Calculated properties

formula	system	method	remark	isotropic ²⁹Si hyperfine coupling a [MHz]	axial ²⁹Si hyperfine coupling b (A∥ = a + 2b) [MHz]
silicon	substitutional Re dopant, charge 0, spin 1/2, about D2d symmetry, nucleus: Si with 4 Si at 2.35 to 2.36 Å, 4.52 Å from the atom with the most spin, mean of 4 alike	hybrid DFT (HSE06)	a mean over unlike nuclei or directions; the isotropic part lacks core polarization	1.02	-0.15